Ir(CH₂CHCH₂)₃(a) → Ir(CH₂CHCH₂)₂(CH₂CCH₂)(a) + H(a) on the Ir(111) surface with a preadsorbed oxygen density of 7.4 atoms/nm², cell cross-section 1.61 nm^2 by r2SCAN+rVV10//rev-vdW-DF2 (remark: the same calculation in rev-vdW-DF2 missed its lab check on clean surfaces' barriers; the barrier may be far too high, as the path may not begin at the reactant's lowest pose) -> intrinsic activation energy of the surface step, from the adsorbed reactant 0.67 eV
the reaction SiHCl3* → SiCl3* + H* on Si-terminated NiSi2(111) precovered with 5.2 CH2CHCH2 per nm², 1.15 nm² cell by optB88-vdW//rev-vdW-DF2 (remark: the same calculation in rev-vdW-DF2 missed its lab check on clean surfaces' barriers; the layer has a lower arrangement that the search missed; the surface itself rearranges; the search may have missed a lower arrangement of the layer; no saddle was found on the path; it binds differently on the clean surface) -> difference in the proposed energy profile's maximum, precovered minus clean surface, with the gas phase as energy zero 0.34 eV
amorphous In-Ga oxide (In:Ga = 2:1), O atom (bonded to 2 In and 1 Ga; to 3 In and 1 Ga without the defect; 2.80 Å from the defect) at an O vacancy (charge +2; the missing O was bonded to 1 In and 2 Ga; nearest metals Ga at 2.6 Å, In at 2.7 Å, In at 2.9 Å, Ga at 2.9 Å and Ga at 3.5 Å) by r²SCAN (remark: such values missed their lab check; a learned potential made the glass; includes a lasting rearrangement of the glass) -> electric quadrupole coupling constant C_Q of the O-17 nucleus 4.98 MHz, electric-field-gradient (EFG) asymmetry η 0.66
Re (P6₃/mmc, No. 194), vacancy-assisted Hf migration, substitutional on the Re site, paired with V_Re by RPBE on r2SCAN geometries (remark: the same calculation in r2SCAN missed its lab check on differences between solutes) -> activation energy of diffusion with equilibrium vacancies 4.23 eV, activation energy of diffusion at a fixed vacancy concentration 1.10 eV
CH₃OH(ads) → CH₂OH(ads) + H(ads) on Mo(321) at a CO precoverage of 9.0 nm⁻², cell cross-section 1.11 nm^2 by rev-vdW-DF2 (remark: this method missed its lab check on clean surfaces' barriers; the layer rearranges into a higher form than its reference, and a lower one may exist; the layer has a lower arrangement that the search missed; the search may have missed a lower arrangement of the layer) -> E_a,rev (from separately adsorbed products) 0.98 eV
nitrogen vacancy near the Si₃N₄/Si(111) interface, a-Si₃N₄ side, 5.4 Å from interface 1, site with 3 Si nearest neighbors by r²SCAN (remark: one site in one model; the defect moves or rebonds away from this site; the same calculation in HSE06 missed its lab check) -> E_t − E_v (+1/-1), Si 0.30 eV
rock salt GaN with As on 2.08% of the anion sites, Ga₄₈N₄₇As periodic cell, no epitaxial constraint, relaxed lattice by r2SCAN+rVV10 -> mean Bader charge on Ga atoms 1.74 e, mean Bader charge on N atoms -1.75 e, mean Bader charge on As atoms -1.02 e
formation of Sn(OH)(CH₃)₂(OOH) and Sn(OH)₃(CH₃) from H₂O₂ and Sn(OH)(CH₃)₂(OSn(OH)₂(CH₃)) in an aqueous medium, 1 M undissociated species in pure water, implicit solvent only by r2SCAN-D4/SMD//B3LYP-D4 (remark: checked against only a few measurements) -> G(products) − G(reactants) at 25 °C -1.0 kJ/mol
amorphous mixed oxide of indium, gallium and zinc in the atomic proportions 1:3:2, O atom (bonded to 1 In, 1 Ga and 1 Zn; to 1 In and 2 Ga without the defect; 3.28 Å from the defect) at interstitial H (charge -1; as a hydroxyl; nearest metals Ga at 2.4 Å, Ga at 2.7 Å, Ga at 2.7 Å, Zn at 2.7 Å and Zn at 2.7 Å) by HSE06 on r2SCAN geometries (remark: such values missed their lab check; a learned potential made the glass; metals trap two of the electrons, and in HSE06 such forms are almost never as stable as charge +1; includes a lasting rearrangement of the glass) -> electric quadrupole coupling constant C_Q of the O-17 nucleus 4.17 MHz
alpha-GaN, missing Ga atom adjacent to P replacing N, total magnetic moment 1 μB for q = -2 and 0 μB for q = -3 by r²SCAN (remark: the same atoms are lower as another defect; one charge would lose its carrier to a band) -> configuration coordinate displacement ΔQ for the -2/-3 transition 1.58 amu^½ Å, largest atom displacement on changing charge state, -2/-3 0.15 Å
Hf(NMe2)4 adsorbed on AlN(10-10), with one F on each top Al and one H on each top N, intact molecule, surface coverage 1.08 nm^-2 by r2SCAN+rVV10 -> total Bader charge summed over the adsorbate atoms, net of nuclear charge 0.10 e, VL shift upon adsorption -1.28 eV
Pd(001)/w-AlN(0001)/Pd(001) capacitor in short circuit, t_FE = 8 cation layers, Pd (fcc) strained to the FE, abrupt interfaces, single domain, P pointing toward higher layer numbers by r2SCAN+rVV10 (remark: not checked against measurements) -> out-of-plane polar cation–anion displacement in cation layer 1 0.51 Å, out-of-plane polar cation–anion displacement in cation layer 2 0.58 Å, out-of-plane polar cation–anion displacement in cation layer 3 0.58 Å, out-of-plane polar cation–anion displacement in cation layer 4 0.58 Å, out-of-plane polar cation–anion displacement in cation layer 5 0.58 Å, out-of-plane polar cation–anion displacement in cation layer 6 0.58 Å
H-covered Ge(110), reaction Si2H6(g) + H* → Si2H5* + H2(g) (exchange with a surface group; the molecule's Si atom gives one of its own H atoms to the leaving group, and takes the surface's) at a surface Ge atom, 1.36 nm² cell by HSE06-D3(BJ)//r2SCAN+rVV10 (remark: not checked against measurements) -> forward reaction barrier from the adsorbed state 2.13 eV, energy of the transition state above the separated reactants 1.78 eV, reverse activation barrier measured from the adsorbed final state 2.36 eV, max(E_j − E_i) over all states i and later states j of the reaction path, including the desorbed state 2.13 eV
atomically adsorbed chlorine on CH₃O-covered TaSi₂(101̄2) (Si-terminated, initial CH₃O coverage 7.9/nm²), cell cross-section 1.53 nm^2 by rev-vdW-DF2 (remark: the surface itself rearranges; the layer rearranges into a lower form than its reference; an adsorbed state may be short-lived; the layer has a lower arrangement that the search missed; the search may have missed a lower arrangement of the layer; may include a further rebuilding of the surface) -> q_Bader(ads) -0.75 e, ΔWF on adsorption 0.21 eV, highest harmonic vibrational frequency of the adsorbate 275 cm⁻¹
C interstitial defect in the vicinity of the nitrided SiO₂/4H-SiC{0001} polar-face interface, 0.6 Å into the amorphous SiO2 from interface 2, the C face, (000-1), of 4H-SiC against nitrided SiO2, bonded to 1 N + 1 O + 1 Si at charge +2, bonded to 1 N + 1 O + 2 Si at charge -2 by HSE (remark: one site in one model; one charge is only metastable; includes a wider rearrangement of the stack; this method missed its lab check; includes rebonding) -> vertical (-2 → -1) level relative to the valence band maximum of 4H-SiC 1.45 eV, E_relax after vertical transition (-2 → -1) 2.13 eV, configuration coordinate displacement ΔQ for the -1/-2 transition 16.1 amu^½ Å
monoclinic ZrO2 (P21/c), N on O's site next to Sr on Zr's site, charge +2, spin 1/2, on the O site with 3 Zr at a mean 2.09 Å, about C1 symmetry, nucleus: Sr with 7 O at 2.28 to 3.05 Å, part of the defect, 3.39 Å from the atom with the most spin by DD-PBE0 on HSE06 geometries (remark: the isotropic part lacks core polarization) -> isotropic ⁸⁷Sr hyperfine coupling constant -0.37 MHz, axial part (A∥ − A_iso)/2 of the ⁸⁷Sr hyperfine interaction -0.16 MHz
free-standing fluorite (Fm-3m) CeO₂(111) slab with 6 cation layers, p(1×2), clean surfaces, 2 substitutional Gd at Ce sites with 1 O vacancy per 102 Å² cell, dopants in the surface cation layer by one-shot HSE06 on r2SCAN+rVV10 orbitals and geometries (remark: the same calculation in r2SCAN+rVV10 missed its lab check) -> segregation energy relative to the film center (negative if favorable) -0.107 eV per Gd
Mo3 Si1 (Pm3̄n, No. 223), neutral missing Mo atom by RPBE on r2SCAN geometries (remark: not checked against measurements) -> formation energy referenced to bulk Mo 2.03 eV
bare β-Si3N4(0001), C atom (bonded to 2 O, and to N of the surface) of intact adsorbed CO2, coverage 0.67 per nm² by r2SCAN on r2SCAN+rVV10 geometries (remark: the surface is metastable, as it has a lower form; less sure, as electrons probably drifted into a level that the hole pulls down) -> Bader charge of C with the core hole (hole charge included) 0.65 e, core-hole-induced increase in the adsorbate's Bader electron count (overestimates CT) 1.26
anatase TiO₂ (I4₁/amd, No. 141), Fe replacing Ti, total magnetic moment 5 μB for q = -1 and 4 μB for q = -2 by HISS (remark: such barriers missed their lab check, and real ones can be far lower) -> classical activation energy for electron capture at charge -1, from the CC diagram 0.05 eV, Marcus activation energy for electron capture by the defect in charge state -1 0.05 eV
amorphous form of Ga₂O₃, O atom (neighbours Ga at 1.85 Å (which has 4 O), Ga at 1.88 Å (4 O), Ga at 1.98 Å (4 O); 5.57 Å from the defect) at an O vacancy (charge +1; the missing O was bonded to 3 Ga; nearest metals Ga at 1.9 Å, Ga at 2.2 Å, Ga at 3.1 Å, Ga at 3.1 Å and Ga at 3.2 Å) by LAK on r2SCAN geometries (remark: a learned potential made the glass; this form is never the stable one in HSE06) -> integrated s spin density within the atom's PAW sphere 0.016 electrons, p component of the local spin magnetization in the PAW sphere 0.073 electrons
adsorbate-free TiN(100), band of the symmetric C-H stretch of CH3 bonded to Si (3 modes per cell) at the reacting site after the step SiMe3Cl → SiMe3* + Cl*, supercell cross-section 1.2 nm² by GGA-PBEsol (remark: the product may have lower forms) -> d_avg of the bonds involved in the stretching mode 1.110 Å
Mn-for-Ti substitution at the (113) twin interface in TiSi₂ with the C54 structure, 0.72 nm² of boundary area per solute atom, cell axes in order of increasing length a, b, c by r²SCAN (remark: not checked against measurements; the fracture surfaces are metastable) -> ΔW_sep per solute atom (Rice-Wang), solute at the most stable site of either fracture surface, negative for embrittlement -0.20 eV, Δ(2γ_int), solute at its most stable site on either fracture surface -0.04 J m-2, FS segregation energy of the solute from a substitutional site in bulk TiSi₂, minimum-energy site on either fracture surface (negative = bound) -1.18 eV
otherwise hydrogen-covered silicon (110) surface, reaction Ge2H6(g) → GeH3* + GeH3* (dissociative adsorption) at two top atoms that face each other across a trough (bare Si and bare Si), periodic surface cell, 1.25 nm² by ωB97M-V//r2SCAN+rVV10 (remark: not checked against measurements) -> energy of reaction, from isolated reactants to product -2.76 eV